Computed values

With HSE06 on r2SCAN+rVV10 geometries, we obtain for antipolar orthorhombic (Pbca) HfO2 doped with 12.5 cat.% B, charge-compensated by oxygen vacancies on 3.12% of the O sites (σ = 0, single SQS configuration, Hf28B4O62) (remark: not checked against measurements) an energy relative to the polar orthorhombic Pca2_1 phase of -9.0 meV per formula unit.